DFT results

tetragonal CeIrSi in I4_1md by HSE12s -> density of states within about 0.4 eV of the Fermi level 0.789 states/eV per atom